| Formula | System | Functional | Remark | avg. cation Bader charge, cation layer no. 1 from surface, avg. of both faces [e] | avg. cation Bader charge, cation layer no. 2 from surface, avg. of both faces [e] | avg. cation Bader charge, cation layer no. 3 from surface, avg. of both faces [e] |
|---|---|---|---|---|---|---|
| freestanding (010)-oriented antipolar Pbca HfO₂ thin film with a thickness of 6 cation layers | indexed with a = 10.0 Å, b = 5.2 Å, c = 5.0 Å, clean slab biaxially strained by -3% | r2SCAN+rVV10 | not checked against measurements | 2.56 | 2.64 | 2.65 |